Within r²SCAN, Sc2Zr3S7 (space group P-1) is found to have a share of sunlight that a flat surface absorbs of 55 % and a transmittance of daylight through a film 200 nm thick of 2 %.

Within r²SCAN, CaPdIn4 (space group Cmcm) is found to have a share of sunlight that a flat surface absorbs of 29 %, a plasmonic quality −ε1/ε2 at 532 nm of 0.74, a reflectance at 532 nm of 67 %, a transmittance of daylight through a film 10 nm thick of 21 % and a contrast of the reflectance between polarisations at 532 nm of 7 points.

PdIn3 (space group P4/mmm) was studied in r²SCAN, where its share of sunlight that a flat surface absorbs equals 17 %, its plasmonic quality −ε1/ε2 at 800 nm equals 1.18, its reflectance at 800 nm equals 83 % and its transmittance of daylight through a film 10 nm thick equals 21 %.

Within r²SCAN+rVV10, PbBi2Nb2S4 (space group R-3m) is found to have a share of sunlight that a flat surface absorbs of 41 %, a plasmonic quality −ε1/ε2 at 633 nm of 0.00 and a reflectance at 633 nm of 45 %.

Within r²SCAN, PtCdSn (space group F-43m) is found to have a share of sunlight that a flat surface absorbs of 26 %, a plasmonic quality −ε1/ε2 at 633 nm of 2.39, a reflectance at 633 nm of 81 %, a transmittance of daylight through a film 10 nm thick of 58 %, a contrast of the reflectance between polarisations at 633 nm of 0 points and a ratio of the second-greatest to the greatest of the three principal plasma energies of 1.

Within r²SCAN+rVV10, Y3Os8B6 (space group Fmmm) is found to have a share of sunlight that a flat surface absorbs of 41 %, a plasmonic quality −ε1/ε2 at 633 nm of 0.28, a reflectance at 633 nm of 60 %, a transmittance of daylight through a film 10 nm thick of 29 %, a contrast of the reflectance between polarisations at 633 nm of 9 points and a ratio of the second-greatest to the greatest of the three principal plasma energies of 0.99.

Within GGA-PBEsol, SrPtAs (space group P213) (wavelength: 633, thickness: 10) is found to have a share of sunlight that a flat surface absorbs of 53 %, a share of daylight that a film 10 nm thick passes of 31 % and a width of the hyperbolic range of photon energy of 0.00 eV.

Within r²SCAN, Sc2Mo3Ge4 (space group Pnma) is found to have a share of sunlight that a flat surface absorbs of 47 %, a plasmonic quality −ε1/ε2 at 250 nm of 0.00, a reflectance at 250 nm of 41 %, a transmittance of daylight through a film 10 nm thick of 19 %, a contrast of the reflectance between polarisations at 250 nm of 4 points and a ratio of the second-greatest to the greatest of the three principal plasma energies of 0.77.